First-principles data

C24H20Si [P-42_1c, no. 114], +0.5% biaxial strain parallel to (110)
functional: HSE06+D3
theoretical band gap: 5.06 eV